Formula; Space group; System; Theory; Result
Sr6ZrO8; Fm-3m, cubic; -; DFT (r2SCAN); bulk modulus 93 GPa
Ti4Ta3NbC8; P-1, triclinic; B_C defect (site 4 of 4), 1 in 16; SOGGA11; D(E) averaged from about 0.4 eV below to about 0.4 eV above EF 0.296 states/eV per atom